First-principles data

HSE06 gives Os2GeSi2 (Pbcn, No. 60) a calculated band-gap energy of 1.64 eV.